We ran r²SCAN+rVV10 on monoclinic Ga2I4RbTl (P2/m) and found that its field gradient Vzz (Rb) is -1.36 ×10²¹ V/m², its field gradient's asymmetry (Rb) is 0.34, its quadrupole coupling size (Rb) is 4.39 MHz, its highest NQR line (Rb) is 2.24 MHz, its field gradient Vzz (Tl) is -2.69 ×10²¹ V/m² and its field gradient's asymmetry (Tl) is 0.19.

When NbNiPt2 (Pmmn) is calculated with r2SCAN, the mean Bader basin volume (Nb) is 11.7 Å³, the mean Bader basin volume (Ni) is 11.1 Å³ and the mean Bader basin volume (Pt) is 17.6 Å³.